{"formula": "BaPd2P4", "sg": "I4/mmm", "case": "electrons", "xc": "r²SCAN + spin-orbit coupling", "remark": "The undoped crystal's own electrons and holes change the coefficient by 10 μV/K or more up to 10²¹ per cm³ at 300 K, up to 10²¹ at 600 K and up to 10²¹ at 900 K, and the second set's often at heavier doping and lower temperature too. Those values, of which some even have their sign reversed, hang on the overlap, and on giving electrons and holes the same relaxation time. r2SCAN can close a real gap. HSE06 gives these bands no gap", "thermopower S with 1e+18 carriers/cm³ at 900 K [μV K⁻¹]": 30, "thermopower S with 1e+19 carriers/cm³ at 900 K [μV K⁻¹]": 30, "thermopower S with 1e+20 carriers/cm³ at 900 K [μV K⁻¹]": 29, "thermopower S with 1e+21 carriers/cm³ at 900 K [μV K⁻¹]": 8}
{"formula": "ABW-type CsAlSiO4", "case": "electrons in the conduction band", "xc": "HSE06 + spin-orbit coupling", "thermopower S with 1e+18 carriers/cm³ at 900 K [μV K⁻¹]": -527, "thermopower S with 1e+19 carriers/cm³ at 900 K [μV K⁻¹]": -331, "thermopower S with 1e+20 carriers/cm³ at 900 K [μV K⁻¹]": -150}
{"formula": "ordered Mg0.25Zn0.75F2", "sg": "Cm", "case": "electrons in the conduction band", "xc": "HSE06 + spin-orbit coupling", "thermopower S with 1e+18 carriers/cm³ at 900 K [μV K⁻¹]": -553, "thermopower S with 1e+19 carriers/cm³ at 900 K [μV K⁻¹]": -356, "thermopower S with 1e+20 carriers/cm³ at 900 K [μV K⁻¹]": -171}
{"formula": "SrSiN2", "sg": "P21/c", "case": "p-type carriers", "xc": "r²SCAN + spin-orbit coupling", "thermopower S with 1e+18 carriers/cm³ at 900 K [μV K⁻¹]": 746, "thermopower S with 1e+19 carriers/cm³ at 900 K [μV K⁻¹]": 548, "thermopower S with 1e+20 carriers/cm³ at 900 K [μV K⁻¹]": 352, "thermopower S with 1e+21 carriers/cm³ at 900 K [μV K⁻¹]": 169}
{"formula": "Bi2(SeO3)3 (bismuth selenite)", "sg": "P21/c", "case": "p-type carriers", "xc": "DFT-HSE06", "remark": "The holes are so heavy that they may hop rather than move in bands, which the calculation assumes", "thermopower S with 1e+18 carriers/cm³ at 900 K [μV K⁻¹]": 786, "thermopower S with 1e+19 carriers/cm³ at 900 K [μV K⁻¹]": 588, "thermopower S with 1e+20 carriers/cm³ at 900 K [μV K⁻¹]": 390, "thermopower S with 1e+21 carriers/cm³ at 900 K [μV K⁻¹]": 193}
{"formula": "Sn3GeO5", "sg": "P21", "case": "electrons in the conduction band", "xc": "r²SCAN + spin-orbit coupling", "thermopower S with 1e+18 carriers/cm³ at 900 K [μV K⁻¹]": -698, "thermopower S with 1e+19 carriers/cm³ at 900 K [μV K⁻¹]": -500, "thermopower S with 1e+20 carriers/cm³ at 900 K [μV K⁻¹]": -305, "thermopower S with 1e+21 carriers/cm³ at 900 K [μV K⁻¹]": -136}
{"formula": "ordered Bi2Te1.5Se1.5", "sg": "Cm", "case": "electrons in the conduction band", "xc": "r²SCAN + spin-orbit coupling", "remark": "The undoped crystal's own electrons and holes change the coefficient by 10 μV/K or more up to 10¹⁸ per cm³ at 300 K, up to 10¹⁹ at 600 K and up to 10²⁰ at 900 K, and the second set's often at heavier doping and lower temperature too. Those values hang on the gap, and on giving electrons and holes the same relaxation time. r2SCAN usually makes a gap too narrow. HSE06 gives these bands a gap of 0.21 eV", "thermopower S with 1e+18 carriers/cm³ at 900 K [μV K⁻¹]": -25, "thermopower S with 1e+19 carriers/cm³ at 900 K [μV K⁻¹]": -61, "thermopower S with 1e+20 carriers/cm³ at 900 K [μV K⁻¹]": -126}
{"formula": "ZnSc2S4", "sg": "Fd-3m", "case": "electrons in the conduction band", "xc": "r²SCAN + spin-orbit coupling", "remark": "The undoped crystal's own electrons and holes change the coefficient by 10 μV/K or more up to 10¹⁸ per cm³ at 900 K, and the second set's often at heavier doping and lower temperature too. Those values hang on the gap, and on giving electrons and holes the same relaxation time. r2SCAN usually makes a gap too narrow. HSE06 gives these bands a gap of 1.53 eV", "thermopower S with 1e+18 carriers/cm³ at 900 K [μV K⁻¹]": -460, "thermopower S with 1e+19 carriers/cm³ at 900 K [μV K⁻¹]": -300, "thermopower S with 1e+20 carriers/cm³ at 900 K [μV K⁻¹]": -131}